Simulation summary

[r2SCAN] CdSb2 (Pna2_1): formation energy = -0.07 eV/atom
[r2SCAN] Hf3TiC4 (Cmmm): average volume per atom = 11.9 Å³/atom